| compound | system | method | remark | result |
|---|---|---|---|---|
| amorphous InGaZnO4 of low density (5.24 g/cm³) | O atom (neighbours Ga at 1.83 Å (which has 4 O), Zn at 1.88 Å (2 O), In at 2.14 Å (5 O); 2.95 Å from the defect) at an O vacancy holding one H (charge 0; as H on metal; the missing O was bonded to 2 In, 1 Ga and 1 Zn; nearest metals Zn at 1.7 Å, Ga at 1.9 Å, In at 2.3 Å, In at 2.6 Å and In at 3.9 Å) | DFT-r2SCAN | a learned potential made the glass; this form is never the stable one in HSE06 | l = 0 component of the spin population in the atom's PAW augmentation sphere 0.001 electrons; spin-up minus spin-down p occupancy of the atom's PAW sphere 0.030 electrons |
| amorphous In-Ga-Zn-O (In:Ga:Zn = 2:3:1) | In atom (neighbours O at 2.04, 2.09, 2.09 and 2.20 Å; H at 2.08 Å; nearest metal In at 3.16 Å; 2.08 Å from the defect) at an O vacancy holding one H (charge 0; as H on metal; the missing O was bonded to 3 In; nearest metals In at 2.0 Å, In at 2.1 Å, Ga at 2.4 Å, In at 2.6 Å and Ga at 3.1 Å) | DFT-r2SCAN | a learned potential made the glass; it may ionize in a larger cell; this form is never the stable one in HSE06 | l = 0 component of the spin population in the atom's PAW augmentation sphere 0.003 electrons; spin-up minus spin-down p occupancy of the atom's PAW sphere 0.002 electrons; d-projected spin population within the atomic PAW sphere 0.001 electrons |